First-principles data

Crystal  Case  Method  Remark  Result
gas-phase ligand exchange Ga(CH3)3 + Al(N(CH3)2)3 → Ga(N(CH3)2)(CH3)2 + Al(N(CH3)2)2(CH3)  -  ωB97M-V//ωB97X-D3(BJ)  not checked against measurements  enthalpy of reaction at 298 K 13.6 kJ/mol; Gibbs free energy of the products relative to the reactants at 100 °C and 1 bar 8.4 kJ/mol; Gibbs free energy of the products relative to the reactants at 200 °C and 1 bar 6.7 kJ/mol; Gibbs free energy of the products relative to the reactants at 300 °C and 1 bar 4.9 kJ/mol; Gibbs free energy of the products relative to the reactants at 400 °C and 1 bar 3.1 kJ/mol
the gas-phase reaction CoCp2 + C6H5OH → Co(OC6H5)Cp + CpH  second reactant: a molecular model of a phenolic hydroxyl; surface modeled: an oxidised carbon mask, or a resist  PW6B95-D3(BJ)//ωB97X-D3(BJ)  not checked against measurements; a ground state's spin is unsure  enthalpy of reaction at 298 K 81.8 kJ/mol
gas-phase reaction Ta(CH3)3Cl2 + PH3 → Ta(CH3)2(PH2)Cl2 + CH4  -  r²SCAN-D4//ωB97X-D3(BJ)  the same calculation in ωB97M-V missed its lab check on transition metals' reaction enthalpies  enthalpy of reaction at 298 K -48.9 kJ/mol
gas-phase protolysis Nb(N(CH3)2)5 + HI → Nb(N(CH3)2)4I + HN(CH3)2  -  PBE0-D3(BJ)//ωB97X-D3(BJ)  the same calculation in ωB97M-V missed its lab check on transition metals' reaction enthalpies  enthalpy of reaction at 298 K -113.0 kJ/mol
gas-phase ligand-exchange reaction PtH3F3 + SiH4 → PtH4F2 + SiH3F  -  r²SCAN-D4//ωB97X-D3(BJ)  not checked against measurements; a species has a lower, rearranged form; strong spin-orbit coupling is left out; a species is a high-lying triplet, not what would really form  enthalpy of reaction at 298 K -201.3 kJ/mol
gas-phase oxidative addition TaHCp2 + H2O → TaH2Cp2(OH)  -  PW6B95-D3(BJ)//ωB97X-D3(BJ)  the same calculation in ωB97M-V missed its lab check on transition metals' reaction enthalpies; strong spin-orbit coupling is left out; the path may end in a higher isomer of the product  enthalpy of reaction at 298 K -133.4 kJ/mol
gas-phase abstraction Pt(CH3)3Cp + F → Pt(CH2)(CH3)2Cp + HF  -  PW6B95-D3(BJ)//ωB97X-D3(BJ)  the same calculation in ωB97M-V missed its lab check on transition metals' reaction enthalpies  enthalpy of reaction at 298 K -144.5 kJ/mol
gas-phase ligand-exchange reaction SnHCl + SiH4 → SnH2 + SiH3Cl  -  CCSD(T)//ωB97X-D3(BJ)  not checked against measurements  enthalpy of reaction at 298 K 49.5 kJ/mol
Cp2WH2 + TiCl4 → Cp2W(H)Cl + TiHCl3 exchange in the gas phase  -  r²SCAN-D4//ωB97X-D3(BJ)  not checked against measurements  enthalpy of reaction at 298 K 119.7 kJ/mol
the gas-phase oxidative addition Ir(hfac)(CO)2 + CH3OH → IrH(CH3O)(hfac)(CO)2  hfac: hexafluoroacetylacetonate  r²SCAN-D4//ωB97X-D3(BJ)  the same calculation in ωB97M-V missed its lab check on transition metals' reaction enthalpies  enthalpy of reaction at 298 K 10.8 kJ/mol
oxidative-addition channel of the gas-phase Ir(acac)(CO) + HBr reaction leading to IrH(acac)Br(CO)  acac: acetylacetonate  PBE0-D3(BJ)//ωB97X-D3(BJ)  the same calculation in ωB97M-V missed its lab check on transition metals' reaction enthalpies  enthalpy of reaction at 298 K -224.5 kJ/mol
gas-phase reaction MoCl5 + Si(OH)(NH2)3 → Mo(OSi(NH2)3)Cl4 + HCl  second reactant: a molecular model of a silanol on nitride; surface modeled: silicon nitride  ωB97M-V//ωB97X-D3(BJ)  not checked against measurements; the new group bends back onto the metal, which a surface may not allow  enthalpy of reaction at 298 K -100.2 kJ/mol; Gibbs free energy of the products relative to the reactants at 100 °C and 1 bar -79.2 kJ/mol; Gibbs free energy of the products relative to the reactants at 200 °C and 1 bar -73.1 kJ/mol; Gibbs free energy of the products relative to the reactants at 300 °C and 1 bar -67.0 kJ/mol; Gibbs free energy of the products relative to the reactants at 400 °C and 1 bar -60.8 kJ/mol
gas-phase ligand-exchange reaction CoCl2 + AlH(CH3)2 → CoHCl + Al(CH3)2Cl  -  PBE0-D3(BJ)//ωB97X-D3(BJ)  not checked against measurements  enthalpy of reaction at 298 K -18.8 kJ/mol
the gas-phase reaction Hf(N(CH3)2)4 + Si(NH2)4 → Hf(N(CH3)2)3(NH2) + Si(NH2)3(N(CH3)2)  second reactant: a molecular model of an amino group; surface modeled: silicon nitride  r²SCAN-D4//ωB97X-D3(BJ)  not checked against measurements  enthalpy of reaction at 298 K 7.8 kJ/mol
the gas-phase protolysis Cu(iPr-amd) + HN(CH3)2 → Cu(N(CH3)2) + HiPr-amd  HiPr-amd: N,N'-diisopropylacetamidine, iPr-amd: N,N'-diisopropylacetamidinate  PW6B95-D3(BJ)//ωB97X-D3(BJ)  the same calculation in ωB97M-V missed its lab check on transition metals' reaction enthalpies  enthalpy of reaction at 298 K 78.8 kJ/mol
gas-phase protolysis of the aluminum complex Al(CH3CH(CH3)O)(CH3)2 by HBr to give Al(CH3)2Br + CH3CH(CH3)OH  -  ωB97M-V//ωB97X-D3(BJ)  -  enthalpy of reaction at 298 K -25.6 kJ/mol; Gibbs free energy of the products relative to the reactants at 100 °C and 1 bar -33.1 kJ/mol; Gibbs free energy of the products relative to the reactants at 200 °C and 1 bar -35.9 kJ/mol; Gibbs free energy of the products relative to the reactants at 300 °C and 1 bar -38.7 kJ/mol; Gibbs free energy of the products relative to the reactants at 400 °C and 1 bar -41.5 kJ/mol
gas-phase protolysis NiH(tmeda)Cl + H2 → NiH2(tmeda) + HCl  tmeda: tetramethylethylenediamine  r²SCAN-D4//ωB97X-D3(BJ)  the same calculation in ωB97M-V missed its lab check on transition metals' reaction enthalpies; a ground state's spin is unsure  enthalpy of reaction at 298 K 116.5 kJ/mol
the gas-phase ligand exchange GeCl3CH3 + Al(CH3)3 → GeCl2(CH3)2 + Al(CH3)2Cl  -  ωB97M-V//ωB97X-D3(BJ)  not checked against measurements  enthalpy of reaction at 298 K -103.0 kJ/mol; Gibbs free energy of the products relative to the reactants at 100 °C and 1 bar -105.7 kJ/mol; Gibbs free energy of the products relative to the reactants at 200 °C and 1 bar -106.7 kJ/mol; Gibbs free energy of the products relative to the reactants at 300 °C and 1 bar -107.7 kJ/mol; Gibbs free energy of the products relative to the reactants at 400 °C and 1 bar -108.7 kJ/mol
gas-phase reaction SiH2I2 + PH3 → PH2SiH2I + HI  -  PW6B95-D3(BJ)//ωB97X-D3(BJ)  -  enthalpy of reaction at 298 K 54.5 kJ/mol
gas-phase reaction Ru(dmbd)(CO)2 + C6H5OH → RuH(OC6H5)(dmbd)(CO)2  second reactant: a molecular model of a phenolic hydroxyl; surface modeled: an oxidised carbon mask, or a resist; dmbd: 2,3-dimethylbutadiene  ωB97M-V//ωB97X-D3(BJ)  not checked against measurements  enthalpy of reaction at 298 K -35.5 kJ/mol; Gibbs free energy of the products relative to the reactants at 100 °C and 1 bar 37.7 kJ/mol; Gibbs free energy of the products relative to the reactants at 200 °C and 1 bar 57.7 kJ/mol; Gibbs free energy of the products relative to the reactants at 300 °C and 1 bar 77.6 kJ/mol; Gibbs free energy of the products relative to the reactants at 400 °C and 1 bar 97.3 kJ/mol
gas-phase protolysis Rh(EtCp)(chd) + HCOOH → Rh(HCOO)(chd) + EtCpH  EtCpH: 1-ethylcyclopentadiene, chd: 1,3-cyclohexadiene  r²SCAN-D4//ωB97X-D3(BJ)  the same calculation in ωB97M-V missed its lab check on transition metals' reaction enthalpies  enthalpy of reaction at 298 K 88.0 kJ/mol
gas-phase ligand exchange Rh(hfac)(CO)2 + SiH2Cl2 → RhH(CO)2 + SiHCl2OC(CF3)(CHC(CF3)(O))  hfac: hexafluoroacetylacetonate  r²SCAN-D4//ωB97X-D3(BJ)  not checked against measurements  enthalpy of reaction at 298 K 120.2 kJ/mol
gas-phase reaction VCl4 + H2O2 → V(OOH)Cl3 + HCl  -  CCSD(T)//ωB97X-D3(BJ)  the same calculation in ωB97M-V missed its lab check on transition metals' reaction enthalpies  enthalpy of reaction at 298 K -22.4 kJ/mol
the gas-phase protolysis ScCl2I + HI → ScClI2 + HCl  -  ωB97M-V//ωB97X-D3(BJ)  this method missed its lab check on transition metals' reaction enthalpies  enthalpy of reaction at 298 K 13.9 kJ/mol; Gibbs free energy of the products relative to the reactants at 100 °C and 1 bar 15.4 kJ/mol; Gibbs free energy of the products relative to the reactants at 200 °C and 1 bar 16.0 kJ/mol; Gibbs free energy of the products relative to the reactants at 300 °C and 1 bar 16.6 kJ/mol; Gibbs free energy of the products relative to the reactants at 400 °C and 1 bar 17.2 kJ/mol
gas-phase ligand exchange Ir(EtCp)(cod) + AlCl3 → Ir(cod)Cl + Al(EtCp)Cl2  cod: 1,5-cyclooctadiene  PW6B95-D3(BJ)//ωB97X-D3(BJ)  not checked against measurements  enthalpy of reaction at 298 K 141.0 kJ/mol
gas-phase reaction RhCl(PF3)2 + H2O2 → Rh(OOH)(PF3)2 + HCl  -  PW6B95-D3(BJ)//ωB97X-D3(BJ)  the same calculation in ωB97M-V missed its lab check on transition metals' reaction enthalpies  enthalpy of reaction at 298 K 26.0 kJ/mol
gas-phase formation of Al(SiCl3)(CH3)2 and SiCl4 from Al(CH3)2Cl and Si2Cl6 by silylation  -  ωB97M-V//ωB97X-D3(BJ)  not checked against measurements  enthalpy of reaction at 298 K 67.6 kJ/mol; Gibbs free energy of the products relative to the reactants at 100 °C and 1 bar 66.7 kJ/mol; Gibbs free energy of the products relative to the reactants at 200 °C and 1 bar 66.3 kJ/mol; Gibbs free energy of the products relative to the reactants at 300 °C and 1 bar 65.9 kJ/mol; Gibbs free energy of the products relative to the reactants at 400 °C and 1 bar 65.5 kJ/mol
the gas-phase ligand exchange Ti(CH3)Cl3 + AlH(CH3)2 → TiHCl3 + Al(CH3)3  -  CCSD(T)//ωB97X-D3(BJ)  not checked against measurements  enthalpy of reaction at 298 K 18.1 kJ/mol
gas-phase reaction SiH2Cl2 + CH3C(O)OH → SiH2ClOC(CH3)(O) + HCl  -  ωB97M-V//ωB97X-D3(BJ)  -  enthalpy of reaction at 298 K 0.4 kJ/mol; Gibbs free energy of the products relative to the reactants at 100 °C and 1 bar 8.4 kJ/mol; Gibbs free energy of the products relative to the reactants at 200 °C and 1 bar 10.7 kJ/mol; Gibbs free energy of the products relative to the reactants at 300 °C and 1 bar 12.8 kJ/mol; Gibbs free energy of the products relative to the reactants at 400 °C and 1 bar 14.8 kJ/mol
gas-phase abstraction TaH3Cp2 + CH3 → TaH2Cp2 + CH4  -  PBE0-D3(BJ)//ωB97X-D3(BJ)  the same calculation in ωB97M-V missed its lab check on transition metals' reaction enthalpies; strong spin-orbit coupling is left out  enthalpy of reaction at 298 K -171.0 kJ/mol
gas-phase abstraction Ru(CH3)Cp(CO)2 + O → Ru(CH2)Cp(CO)2 + OH  -  PBE0-D3(BJ)//ωB97X-D3(BJ)  the same calculation in ωB97M-V missed its lab check on transition metals' reaction enthalpies  enthalpy of reaction at 298 K -20.2 kJ/mol
the gas-phase reaction Ru(C2H5)Cp(CO)2 + Si(OH)3(Si(OH)3) → Ru(Si(OH)3)(C2H5)(CO)2 + Si(OH)3(cyclo[CHCHCHCHCH])  second reactant: a molecular model of an oxygen vacancy, which is an Si-Si bond; surface modeled: silica  PW6B95-D3(BJ)//ωB97X-D3(BJ) (ωB97X-V for some structures)  not checked against measurements  enthalpy of reaction at 298 K 80.5 kJ/mol